solid Fe(C8H7F3NOS)2 (C8H7F3NOS has SMILES Cc1nc(C=C([O-])C(F)(F)F)sc1C), C2/c phase, molecular solid, 4 formula units in each primitive cell by r2SCAN+rVV10//rev-vdW-DF2 (remark: the same calculation in rev-vdW-DF2 missed its lab check on differences between like compounds; melting and decomposition are ignored) -> log10(p_vap/Pa) at 25 °C -10.7, log10(p_vap/Pa) at 150 °C -1.9, log10(p_vap/Pa) at 200 °C 0.4, log10(p_vap/Pa) at 250 °C 2.1, subl. temp. (VP = 1 mmHg) 523 K
solid Pt(cod)(Me)Br, crystal type: molecular, space group: P212121, formula units per primitive cell: 4 by r2SCAN-D4//rev-vdW-DF2 (remark: the same calculation in rev-vdW-DF2 missed its lab check on differences between like compounds; melting and decomposition are ignored; this method overstates metal-organics' vapor pressures, on average over tenfold) -> log10(p_vap/Pa) at 25 °C -2.4, log10(p_vap/Pa) at 125 °C 2.0, log10(p_vap/Pa) at 175 °C 3.5, log10(p_vap/Pa) at 225 °C 4.6, subl. temp. (VP = 1 mmHg) 401 K